Simulation summary

HfTi2NbN4 (P3m1) by MACE-MPA-0 (machine-learned potential) -> wavenumber of the lowest-lying optical phonon at the Brillouin zone centre (negative if imaginary) 116.5 cm^-1
Zr3GeO8 (I-42m), +1.5% shear strain between [001] and [110] by PBEsol -> wavenumber of the lowest-lying optical phonon at the Brillouin zone centre (negative if imaginary) 135.2 cm^-1, average ε∞ 5.250, mean long-wavelength refractive index 2.291